First-principles data

1. ScZrCoZn [P4mm], +1.5% shear strain between [001] and [100]: HSE06 density of states within about 0.2 eV of the Fermi level 0.445 states/eV per atom, spin polarisation near the Fermi level -8.91 %, largest spin moment on one atom 1.787 μB, energy relative to the unstrained cell 1.014 meV/atom, shear stress 1.198 GPa
2. cubic VFeSb, +0.5% uniaxial strain along [001]: PBEsol energy relative to the unstrained cell 0.289 meV/atom, uniaxial stress, positive in tension 1.232 GPa